Simulation summary

Q: What does PBEsol give for Cs2K2Cd4AsP3 [Cm] (at 2 GPa)?
A: The volume per atom is 28 Å³/atom.

Q: What does MS1 give for Sn2Ge3Se2TeS2 [No. 8] (remark: doubtful: it includes the strain energy of another functional's geometry)?
A: The formation energy referenced to the Cm phases of Sn2Ge3Se2Te3 and Sn2Ge3Se2S3 is 4.284 meV/atom.